First-principles data

CdI2-type FeI₂, -4.5% (0001) biaxial strain | LDA | net magnetic moment 0.00 μB/atom
Y₃TiO₆ [P6̄2m, no. 189], +2.25% (0001) biaxial strain | PBEsol | net magnetic moment 0.08 μB/atom